Simulation summary

Calculations on BaTiO3 in Amm2 with r2SCANh yield a calculated band gap E$_{g}$ of 3.37 eV. Experiment gives BaTiO3 (P4mm) a band gap of 3.05 eV (ceramic, 298 K).